W at the Σ7 symmetric tilt GB with (321) boundary plane and [1̄11] rotation axis in fcc Ir, solute swapped for an Ir atom 3.5 Å from the plane of the boundary, one per 0.83 nm² of boundary area
functional: DFT-r2SCAN
remark: this method missed its lab check
energy change on moving the solute from a substitutional site in bulk Ir to the segregation site: 0.15 eV

Cr at the Ir(111)/α-quartz SiO₂(0001) coincidence interface with O-terminated SiO₂, lowest-energy interstitial site, 1 solute per 0.83 nm², 13:4 surface-cell coincidence, twist 13.9°, SiO₂ strain -0.4% and -0.4%
functional: DFT-r2SCAN
remark: not checked against measurements; an idealized interface, with no sites tried inside the SiO2; the partner has distorted
energy change on moving the solute from a substitutional site in bulk Ir to the segregation site: -1.91 eV

Si at the Ir(111)/α-Al₂O₃(0001) coincidence interface with Al-terminated α-Al₂O₃, one impurity atom per 0.77 nm², near-coincidence match of 3:1 surface cells, in-plane rotation 30°, misfit accommodated by straining Al₂O₃ -1.1% and -1.1%
functional: DFT-r2SCAN
remark: not checked against measurements; an idealized interface, with no sites tried inside the Al2O3; the cell's two interfaces act on each other across the thin layer
segregation energy at the preferred site with respect to the substitutional position in bulk Ir (negative = exothermic): -1.55 eV

molybdenum at the coincidence-lattice interface of iridium (111) with the nitrogen-terminated (111) face of TiN, one impurity atom per 1.02 nm², near-coincidence match of 16:13 surface cells, in-plane rotation 13.9°, misfit accommodated by straining TiN 0.8% and 0.8%
functional: DFT-PBEsol
remark: not checked against measurements; an idealized interface, with no sites tried inside the TiN
segregation energy at the preferred site with respect to the substitutional position in bulk Ir (negative = exothermic): -1.14 eV

Ta at the coincidence interface of Ir(111) with β-Si3N4(0001), one solute atom per 1.60 nm², matched at 25:3 surface cells, rotated by 30°, Si3N4 strained by 3.2% and 3.2%
functional: DFT-PBEsol
remark: not checked against measurements; an idealized interface, with no sites tried inside the Si3N4
segregation energy at the preferred site with respect to the substitutional position in bulk Ir (negative = exothermic): -0.74 eV